Calculated properties

Task: estimate the DFT-r2SCAN result for Sr2Zn2TiN4 (P21/c).
Answer: E_form -0.92 eV atom⁻¹

Task: estimate the DFT-r2SCAN result for lanthanum yttrium titanium nitride (La4YTi4N10) (I4mm).
Answer: E_form -1.69 eV atom⁻¹

Q: What does DFT-r2SCAN give for aluminum zirconium oxide (Al2ZrO5) (Cmcm)?
A: The E_form is -3.26 eV atom⁻¹.

Q: What does r²SCAN+rVV10 give for LuMoO3 (P-1)?
A: The E_form is -2.97 eV atom⁻¹.

Q: What does r²SCAN+U give for cesium cobalt oxide (Cs7Co7O16) (P-43m)?
A: The E_form is -1.24 eV atom⁻¹.

Q: What does DFT-r2SCAN give for α-PbF2?
A: The E_form is -2.56 eV atom⁻¹.
In the lab, it shows a formation enthalpy of -664 kJ/mol (orthorhombic).

Task: estimate the r²SCAN+U result for iron indium vanadium oxide (FeIn2VO6) (Pca21).
Answer: E_form -1.98 eV atom⁻¹

Q: What does DFT-r2SCAN give for niobium cobalt nitride (Nb4Co2N) (Fd-3m)?
A: The E_form is -0.53 eV atom⁻¹.

Task: estimate the DFT-r2SCAN result for calcium bismuth oxide (Ca2BiO4) (Pbam).
Answer: E_form -2.33 eV atom⁻¹

Q: What does DFT-r2SCAN give for scandium gallium oxide (ScGaO) (Pc)?
A: The E_form is -2.29 eV atom⁻¹.

Q: What does r²SCAN+rVV10 give for (ClOF3)(ClF3) (P212121)?
A: The E_form is -0.65 eV atom⁻¹.

Task: estimate the DFT-r2SCAN result for manganese molybdenum nitride (Mn3MoN4) (C2/m).
Answer: E_form -0.61 eV atom⁻¹

Task: estimate the DFT-r2SCAN result for AlGe (Cmcm).
Answer: E_form 0.02 eV atom⁻¹

Task: estimate the r²SCAN+rVV10 result for In2AlAsP2 (P2).
Answer: E_form -0.47 eV atom⁻¹

Q: What does DFT-r2SCAN give for Ni2Pd7Te (C2/m)?
A: The E_form is -0.05 eV atom⁻¹.

Task: estimate the DFT-r2SCAN result for scandium rhodium boride (ScRhB) (Pmma).
Answer: E_form -0.83 eV atom⁻¹

Task: estimate the r²SCAN+rVV10 result for lanthanum aluminum telluride (LaAl3Te6) (P-62m).
Answer: E_form -0.68 eV atom⁻¹

Task: estimate the DFT-r2SCAN result for tantalum cobalt boride (TaCoB) (P-62m) (nonmagnetic calculation).
Answer: E_form -0.56 eV atom⁻¹

Q: What does DFT-r2SCAN give for Tl2InTaS5 (Pnma)?
A: The E_form is -0.76 eV atom⁻¹.

Q: What does DFT-r2SCAN give for gadolinium indium oxide (GdIn3O6) (I212121)?
A: The E_form is -2.28 eV atom⁻¹.

Task: estimate the r²SCAN+U+rVV10 result for Mn2(SO4)3 (P-1).
Answer: E_form -1.64 eV atom⁻¹
Experiment gives Mn2(SO4)3 (phase not stated) a formation enthalpy of -635 kcal/mol (298 K).

Task: estimate the DFT-r2SCAN result for Rb6Ba14P6SI14 (P-3).
Answer: E_form -1.77 eV atom⁻¹

Task: estimate the DFT-r2SCAN result for manganese iridium boride (MnIrB) (Amm2).
Answer: E_form -0.41 eV atom⁻¹

Task: estimate the HSE06+D3 result for MnWO3(SeO4) (P21/c).
Answer: E_form -1.53 eV atom⁻¹